{"formula": "ScHfSn", "case": "(100) slab, ~8 Å thick ({110} of the parent tetragonal lattice)", "xc": "HSE12", "work function φ [eV]": 3.86}
{"formula": "FeCo4Pt5", "sg": "Pmmm", "case": "(110) surface, 8.6 Å film", "xc": "PBEsol", "work function φ [eV]": 5.31}
{"formula": "orthorhombic YGe3", "sg": "Cmcm, orthorhombic", "case": "(100) face, 6.0 Å thick", "xc": "PBEsol", "work function φ [eV]": 4.26}
{"formula": "triclinic AgCu3In", "sg": "P-1, triclinic", "case": "(001) face, 12.1 Å thick", "xc": "PBEsol", "work function φ [eV]": 4.34}
{"formula": "tetragonal Zr4NiCu", "sg": "P4/mcc, tetragonal", "case": "(101) face, 4.0 Å thick", "xc": "PBEsol", "work function φ [eV]": 3.63}
{"formula": "hexagonal BaAg2", "sg": "P6/mmm, hexagonal", "case": "(11-20) face, 12.0 Å thick", "xc": "optB88-vdW", "work function φ [eV]": 3.23}
{"formula": "monoclinic Sr5Ca2", "sg": "C2/c, monoclinic", "case": "(001) face, 5.3 Å thick", "xc": "WC", "work function φ [eV]": 1.32}
{"formula": "Nb2IrAl3", "case": "(10-10) film, about 9 Å thick (on the ordered crystal's own axes), with Ga for the outermost Al", "xc": "HSE06", "work function φ [eV]": 3.91}
{"formula": "Sc3GaO", "case": "(110) slab, around 13 Å in thickness, indices relative to the ordered structure's axes, outermost Sc exchanged for Y", "xc": "r²SCAN", "work function φ [eV]": 2.81}
{"formula": "tetragonal BaCaLa", "sg": "P4/nmm, tetragonal", "case": "(100) face, 3.9 Å thick", "xc": "r²SCAN", "remark": "doubtful: a label or description may not fit the structure that was computed", "work function φ [eV]": 2.45}
{"formula": "orthorhombic Ba2Pb", "sg": "Pnma, orthorhombic", "case": "(001) face, 15.9 Å thick", "xc": "r²SCAN", "work function φ [eV]": 2.72}
{"formula": "Ni5Ge", "sg": "C2/m", "case": "(100) surface, 3.7 Å film", "xc": "HISS", "remark": "doubtful: the run may have ended in a false, metastable or unconverged electronic or spin state", "work function φ [eV]": 3.85}
{"formula": "orthorhombic Ca2Pd2Ag", "sg": "Immm, orthorhombic", "case": "(100) face, 8.9 Å thick", "xc": "HSE12s+SOC", "work function φ [eV]": 3.12}
{"formula": "trigonal BaMnPtO6", "sg": "P312, trigonal", "case": "(11-20) face, 7.7 Å thick", "xc": "r²SCAN+rVV10", "work function φ [eV]": 5.91}
{"formula": "Ag2Al", "sg": "C2/c", "case": "(001) surface, 9.2 Å film", "xc": "r²SCAN+SOC", "work function φ [eV]": 4.59}
{"formula": "orthorhombic YNi2Zn", "sg": "Pmma, orthorhombic", "case": "(001) face, 6.5 Å thick", "xc": "r²SCAN+rVV10", "work function φ [eV]": 3.60}
{"formula": "Ti3Ga", "sg": "Pmmn", "case": "(100) surface, 9.2 Å film", "xc": "HISS", "work function φ [eV]": 4.52}
{"formula": "TiTaSi", "case": "(100) slab, around 11 Å in thickness, indices relative to the ordered structure's axes, outermost Ti exchanged for Hf", "xc": "MS0", "work function φ [eV]": 4.01}
{"formula": "Ti3WNi2", "sg": "P4/mmm", "case": "(110) surface, 4.4 Å film", "xc": "r²SCAN", "work function φ [eV]": 4.21}
{"formula": "YScPd2", "case": "(110) slab, around 7 angstroms thick, outermost palladium swapped out for platinum", "xc": "r²SCAN", "work function φ [eV]": 3.43}
{"formula": "Pt3Au2", "case": "(0001) slab, thickness ≈ 12 Å, indexed as {111} in the underlying cubic cell, Ni substituted for the outermost Pt", "xc": "r²SCAN", "remark": "doubtful", "work function φ [eV]": 4.41}
{"formula": "cubic MgIrCoAl", "sg": "F-43m, cubic", "case": "(110) face, 4.2 Å thick", "xc": "r²SCAN", "work function φ [eV]": 3.76}
{"formula": "trigonal Ru3CuAl2", "sg": "P-3m1, trigonal", "case": "(11-20) face, 8.4 Å thick", "xc": "HSE06", "work function φ [eV]": 4.77}
{"formula": "CuNb2O6", "case": "(100) slab, ~11 Å thick, indexed on the ordered crystal's axes", "xc": "PBEsol", "remark": "not the ground state; doubtful: the run may have ended in a false, metastable or unconverged electronic or spin state", "work function φ [eV]": 5.77}